[r²SCAN shifted to the HSE06 gap] MgHgS2 (space group Cm): calculated onset above band gap = 0.10 eV, onset of direct absorption at 10 per μm = 3.42 eV, direct absorption at 589 nm = 0.00 per μm, efficiency of an ideal solar cell 0.5 μm thick by direct absorption = 9.8 %
[r²SCAN+U shifted to the HSE06 gap] orthorhombic SrCo2Fe(PO4)3 (space group #74): calculated onset above band gap = 0.38 eV, onset of direct absorption at 10 per μm = 3.55 eV, direct absorption at 589 nm = 0.00 per μm, efficiency of an ideal solar cell 0.5 μm thick by direct absorption = 4.5 %